compound  space group  method  result
TlS2IO8  C2/m  r2SCAN  Tl 6s orbital occupancy per atom 2.0; centre of gravity of the occupied Tl 6s states with respect to the top of the valence band -1.68 eV; Tl 6p orbital occupancy per atom 0.4; centre of gravity of the occupied Tl 6p states with respect to the top of the valence band -3.73 eV; S 3p orbital occupancy per atom 1.2; centre of gravity of the occupied S 3p states with respect to the top of the valence band -6.16 eV
orthorhombic La$_{4}$ON$_{3}$  Cmmm  r2SCAN  La 5d orbital occupancy per atom 1.4; occupied La 5d band centre relative to E$_{F}$ -2.72 eV; La 4f orbital occupancy per atom 0.2; occupied La 4f band centre relative to E$_{F}$ -2.48 eV; O 2p orbital occupancy per atom 4.8; occupied O 2p band centre relative to E$_{F}$ -4.67 eV
CdMnTeO6  P-31c  r2SCAN+U  Te 5p orbital occupancy per atom 1.2; centre of gravity of the occupied Te 5p states with respect to the top of the valence band -5.25 eV; O 2p orbital occupancy per atom 5.0; centre of gravity of the occupied O 2p states with respect to the top of the valence band -2.54 eV
monoclinic ErAgW$_{2}$O$_{8}$  C2/m  r2SCAN  O 2p orbital occupancy per atom 4.8; centre of gravity of the occupied O 2p states with respect to the top of the valence band -2.97 eV
hexagonal HfZnGa  P$\bar{6}$m2  r2SCAN  Ga 4p orbital occupancy per atom 2.8; occupied Ga 4p band centre relative to E$_{F}$ -3.52 eV
monoclinic Mn$_{2}$Nb$_{3}$VO$_{12}$  Pc  r2SCAN+U  Mn 3d orbital occupancy per atom 5.1; centre of gravity of the occupied Mn 3d states with respect to the top of the valence band -2.36 eV; Nb 4d orbital occupancy per atom 2.5; centre of gravity of the occupied Nb 4d states with respect to the top of the valence band -4.84 eV; V 3d orbital occupancy per atom 2.8; centre of gravity of the occupied V 3d states with respect to the top of the valence band -4.53 eV
Bi3O4F  C2  r2SCAN  Bi 6s orbital occupancy per atom 1.7; centre of gravity of the occupied Bi 6s states with respect to the top of the valence band -8.21 eV; Bi 6p orbital occupancy per atom 1.4; centre of gravity of the occupied Bi 6p states with respect to the top of the valence band -3.53 eV; O 2p orbital occupancy per atom 5.0; centre of gravity of the occupied O 2p states with respect to the top of the valence band -2.53 eV
monoclinic C$_{15}$H$_{16}$Br$_{2}$Cl$_{2}$O$_{4}$V  P2/c  r2SCAN+rVV10  O 2p orbital occupancy per atom 4.3; centre of gravity of the occupied O 2p states with respect to the top of the valence band -4.28 eV; Br 4p orbital occupancy per atom 5.5; centre of gravity of the occupied Br 4p states with respect to the top of the valence band -1.58 eV; Cl 3p orbital occupancy per atom 5.1; centre of gravity of the occupied Cl 3p states with respect to the top of the valence band -3.38 eV
orthorhombic Rb$_{2}$PO$_{3}$F  Pnma  r2SCAN  Rb 4p orbital occupancy per atom 6.0; centre of gravity of the occupied Rb 4p states with respect to the top of the valence band -8.81 eV; P 3p orbital occupancy per atom 1.1; centre of gravity of the occupied P 3p states with respect to the top of the valence band -4.46 eV; O 2p orbital occupancy per atom 5.1; centre of gravity of the occupied O 2p states with respect to the top of the valence band -2.08 eV
tetragonal Sc$_{5}$Ir$_{4}$Au  P4/mmm  r2SCAN  Sc 3d orbital occupancy per atom 1.9; occupied Sc 3d band centre relative to E$_{F}$ -2.86 eV; Ir 5d orbital occupancy per atom 8.1; occupied Ir 5d band centre relative to E$_{F}$ -3.03 eV; Au 5d orbital occupancy per atom 9.6; occupied Au 5d band centre relative to E$_{F}$ -5.24 eV
trigonal ScCrNbO$_{6}$  P$\bar{3}$1c  r2SCAN+U  Sc 3d orbital occupancy per atom 1.1; centre of gravity of the occupied Sc 3d states with respect to the top of the valence band -3.42 eV; Cr 3d orbital occupancy per atom 3.9; centre of gravity of the occupied Cr 3d states with respect to the top of the valence band -3.16 eV; Nb 4d orbital occupancy per atom 2.5; centre of gravity of the occupied Nb 4d states with respect to the top of the valence band -4.38 eV
LiTl4Np3Te8  R-3m  r2SCAN+rVV10  Tl 6s orbital occupancy per atom 1.9; occupied Tl 6s band centre relative to E$_{F}$ -4.63 eV; Tl 6p orbital occupancy per atom 1.1; Np 6d orbital occupancy per atom 2.2; Np 5f orbital occupancy per atom 4.1; occupied Np 5f band centre relative to E$_{F}$ -0.85 eV
tetragonal Rb$_{2}$AgAuBr$_{6}$  I4/mmm  r2SCAN+rVV10  Rb 4p orbital occupancy per atom 6.0; centre of gravity of the occupied Rb 4p states with respect to the top of the valence band -10.36 eV; Ag 4d orbital occupancy per atom 9.7; centre of gravity of the occupied Ag 4d states with respect to the top of the valence band -3.55 eV; Au 5d orbital occupancy per atom 9.3; centre of gravity of the occupied Au 5d states with respect to the top of the valence band -4.20 eV
orthorhombic Ti$_{12}$NiGa$_{3}$  Pmmm  r2SCAN  Ti 3d orbital occupancy per atom 3.0; occupied Ti 3d band centre relative to E$_{F}$ -1.24 eV; Ni 3d orbital occupancy per atom 8.7; occupied Ni 3d band centre relative to E$_{F}$ -2.16 eV; Ga 4s orbital occupancy per atom 1.2; occupied Ga 4s band centre relative to E$_{F}$ -7.00 eV
monoclinic PaRuIn  C2/m  r2SCAN  In 5s orbital occupancy per atom 1.0; occupied In 5s band centre relative to E$_{F}$ -6.17 eV; In 5p orbital occupancy per atom 2.0; occupied In 5p band centre relative to E$_{F}$ -2.69 eV
tetragonal YAgGa$_{2}$Al  I$\bar{4}$m2  r2SCAN  Y 4d orbital occupancy per atom 2.1; occupied Y 4d band centre relative to E$_{F}$ -2.40 eV; Ag 4d orbital occupancy per atom 9.7; occupied Ag 4d band centre relative to E$_{F}$ -5.79 eV; Ga 4s orbital occupancy per atom 1.0; occupied Ga 4s band centre relative to E$_{F}$ -7.52 eV
C8H16Cu4I4S4  P4/n  r2SCAN+rVV10  Cu 3d orbital occupancy per atom 9.8; centre of gravity of the occupied Cu 3d states with respect to the top of the valence band -1.66 eV; C 2p orbital occupancy per atom 3.2; H 1s orbital occupancy per atom 0.6; centre of gravity of the occupied H 1s states with respect to the top of the valence band -6.40 eV; S 3p orbital occupancy per atom 4.1
monoclinic SrAg$_{2}$SnF$_{8}$  P2/m  r2SCAN  Ag 4d orbital occupancy per atom 10; centre of gravity of the occupied Ag 4d states with respect to the top of the valence band -0.93 eV; Sn 5s orbital occupancy per atom 0.5; centre of gravity of the occupied Sn 5s states with respect to the top of the valence band -8.41 eV; Sn 5p orbital occupancy per atom 0.7; centre of gravity of the occupied Sn 5p states with respect to the top of the valence band -6.15 eV
monoclinic Sc$_{3}$MgO  Cm  r2SCAN  Sc 3d orbital occupancy per atom 1.9; occupied Sc 3d band centre relative to E$_{F}$ -1.30 eV; O 2p orbital occupancy per atom 5.0; occupied O 2p band centre relative to E$_{F}$ -6.63 eV
monoclinic BiInSe$_{2}$  C2/m  r2SCAN+rVV10  Bi 6s orbital occupancy per atom 1.9; occupied Bi 6s band centre relative to E$_{F}$ -10.74 eV; Bi 6p orbital occupancy per atom 2.8; occupied Bi 6p band centre relative to E$_{F}$ -2.70 eV; In 5s orbital occupancy per atom 1.0; occupied In 5s band centre relative to E$_{F}$ -6.34 eV
BaZrIr  P4/nmm  r2SCAN  Ba 5p orbital occupancy per atom 6.0; occupied Ba 5p band centre relative to E$_{F}$ -14.12 eV; Zr 4d orbital occupancy per atom 3.1; occupied Zr 4d band centre relative to E$_{F}$ -2.41 eV; Ir 5d orbital occupancy per atom 8.2; occupied Ir 5d band centre relative to E$_{F}$ -2.78 eV
monoclinic Nb$_{8}$V$_{2}$Mo  C2/m  r2SCAN  Nb 4d orbital occupancy per atom 4.3; occupied Nb 4d band centre relative to E$_{F}$ -1.81 eV; V 3d orbital occupancy per atom 3.8; occupied V 3d band centre relative to E$_{F}$ -1.37 eV; Mo 4d orbital occupancy per atom 5.3; occupied Mo 4d band centre relative to E$_{F}$ -1.95 eV
ScAsTe  Pnma  r2SCAN  Te 5s orbital occupancy per atom 1.8; centre of gravity of the occupied Te 5s states with respect to the top of the valence band -11.58 eV; Te 5p orbital occupancy per atom 4.5; centre of gravity of the occupied Te 5p states with respect to the top of the valence band -3.15 eV
Ba(C2H2O4)(C2O4)·2H2O  C2/c  r2SCAN+rVV10  O 2p orbital occupancy per atom 4.8; centre of gravity of the occupied O 2p states with respect to the top of the valence band -3.34 eV